## Pt2Ga3 on Ge(110)
r2SCAN with HSE06 band edges results
remark: this method failed its lab check
electron barrier: 0.67 eV
hole barrier: -0.01 eV

## TiN (001)–CaTiO3 (100) (orthorhombic perovskite structure) interface
r2SCAN+rVV10 with HSE06 band edges results
electron barrier: 0.15 eV

## PtTe2 on AlN (0001)
r2SCAN with HSE06 band edges results
remark: this method failed its lab check
electron barrier: 1.42 eV
hole barrier: 4.19 eV

## zirconium substitution for molybdenum at the MoSi2(001)/Si(110) interface, 1.59×10¹⁴ per cm²
HSE results
remark: an idealized interface; the same calculation in r2SCAN failed its lab check
electron barrier: 0.67 eV
hole barrier: 0.48 eV

## Sm on 6H-SiC (0001)
r2SCAN with HSE06 band edges results
remark: this method failed its lab check; 4f levels left out
electron barrier: 0.74 eV
hole barrier: 2.16 eV

## P63/mmc AlTi4N3 (0001)/Cmc21 Ge2ON2 (100) interface
r2SCAN+rVV10 with HSE06 band edges results
remark: this method failed a lab check: a barrier's change between two metals on one substrate
electron barrier: 1.34 eV
hole barrier: 3.12 eV

## Hf0.9B0.1O1.42N0.35 on a Si substrate
r2SCAN with hybrid band edges results
remark: a learned potential made the glass; this method failed its lab check
electron barrier: 1.328 eV
hole barrier: 2.351 eV

## Fm-3m Pd (110)/I-42d AgInTe2 (110) interface
r2SCAN+rVV10 with HSE06 band edges results
remark: this method failed a lab check: a barrier's change between two metals on one substrate
electron barrier: 0.23 eV
hole barrier: 0.57 eV

## HfGa3 on Ge(001)
r2SCAN with HSE06 band edges results
remark: this method failed its lab check
electron barrier: 0.51 eV
hole barrier: 0.14 eV

## YB12 on c-BN (001)
r2SCAN with HSE06 band edges results
remark: this method failed its lab check
electron barrier: 3.37 eV
hole barrier: 2.41 eV

## Ti2AlN on GaSb (110)
r2SCAN with HSE06 band edges results
remark: this method failed a lab check: a barrier's change between two contacts on one III–V crystal; this method failed a lab check: a barrier's change between two nitrides or other such compounds on Si or Ge
electron barrier: 0.35 eV
hole barrier: 0.18 eV

## TiNi2Ga on diamond (111)
r2SCAN with HSE06 band edges results
remark: this method failed its lab check
electron barrier: 4.14 eV
hole barrier: 1.15 eV

## Hf2Au on AlGaN2 (10-10)
r2SCAN with HSE06 band edges results
remark: this method failed its lab check
electron barrier: 1.51 eV
hole barrier: 2.68 eV

## Ru (10-11)–ML ZrSe3 interface
r2SCAN+rVV10 with HSE06 band edges results
remark: the sheet didn't stay whole; this method failed a lab check: a barrier's change between two contacts, against spectra
electron barrier: 0.138 eV
hole barrier: 1.086 eV

## Pm-3m TbMg (110)/Pnma YF3 (010) interface
r2SCAN+rVV10 with HSE06 band edges results
remark: this method failed a lab check: a barrier's change between two metals on one substrate; 4f levels left out
electron barrier: 2.49 eV
hole barrier: 7.82 eV

## Td-WTe2–ML GeSe interface
r2SCAN+rVV10 with HSE06 band edges results
remark: this method failed a lab check: a barrier's change between two contacts, against spectra
electron barrier: 1.426 eV
hole barrier: 0.444 eV

## substitutional B on the Si site at the ZrSi(001)/Si(111) interface, 1.95×10¹⁴ per cm²
r²SCAN results
remark: a nearly equal site gives another shift; a lone dopant may differ; an idealized interface; this method failed its lab check
electron barrier: 0.67 eV
hole barrier: 0.11 eV

## Fm-3m Pb (110)/R-3m KLaS2 (10-14) interface
r2SCAN+rVV10 with HSE06 band edges results
remark: this method failed a lab check: a barrier's change between two metals on one substrate
electron barrier: 1.06 eV
hole barrier: 2.39 eV

## I4/mcm TiSb2(110) on I41/amd ZrSiO4(110)
r2SCAN+rVV10 with HSE06 band edges results
remark: this method failed a lab check: a barrier's change between two metals on one substrate
electron barrier: 1.89 eV
hole barrier: 4.60 eV

## VSi2 on AlP (001)
r2SCAN with HSE06 band edges results
remark: this method failed a lab check: a barrier's change between two contacts on one III–V crystal; this method failed a lab check: a barrier's change between two nitrides or other such compounds on Si or Ge
electron barrier: 0.66 eV
hole barrier: 1.59 eV

## Cmcm SrSn (010)/F-43m SiC (110) interface
r2SCAN+rVV10 with HSE06 band edges results
remark: this method failed a lab check: a barrier's change between two metals on one substrate
electron barrier: 0.37 eV
hole barrier: 1.86 eV

## TiZn3 on InGaP2(001)
r2SCAN with HSE06 band edges results
remark: this method failed its lab check
electron barrier: 0.70 eV
hole barrier: 1.03 eV

## Pd2Ga on InGaAs2 (001)
r2SCAN with HSE06 band edges results
remark: this method failed its lab check
electron barrier: -0.15 eV
hole barrier: 0.66 eV

## Ag (111)–HfO2 (210) (polar orthorhombic hafnia structure) interface
r2SCAN+rVV10 with HSE06 band edges results
electron barrier: 2.69 eV

## In (101)–MgWO4 (010) (wolframite structure) interface
r2SCAN+rVV10 with HSE06 band edges results
electron barrier: 0.66 eV

## substitutional B on the Si site at the NiSi(010)/Si(001) interface, 1.69×10¹⁴ per cm²
HSE results
remark: an idealized interface; the same calculation in r2SCAN failed its lab check
electron barrier: 0.81 eV
hole barrier: 0.34 eV

## Pt3Sn (111)–LaOBr (001) (matlockite structure) interface
r2SCAN+rVV10 with HSE06 band edges results
electron barrier: 2.11 eV

## Pm-3m FeCo (110)/Pmc21 ScAlN2 (110) [wurtzite (10-10)] interface
r2SCAN+rVV10 with HSE06 band edges results
remark: this method failed a lab check: a barrier's change between two metals on one substrate
electron barrier: 1.86 eV
hole barrier: 2.35 eV

## Er3Si5 on 3C-SiC (110)
r2SCAN with HSE06 band edges results
remark: this method failed its lab check; 4f levels left out
electron barrier: 0.68 eV
hole barrier: 1.54 eV

## TiAl3 on GaN (000-1)
r2SCAN with HSE06 band edges results
remark: this method failed its lab check
electron barrier: 0.22 eV
hole barrier: 2.93 eV

## Ga(010) on ZrO2(−111) (baddeleyite structure)
r2SCAN+rVV10 with HSE06 band edges results
electron barrier: 1.47 eV

## Pm-3m TbHg (110)/F-43m DyNiSb (110) interface
r2SCAN+rVV10 with HSE06 band edges results
remark: this method failed a lab check: a barrier's change between two metals on one substrate; 4f levels left out
electron barrier: 0.14 eV
hole barrier: 0.29 eV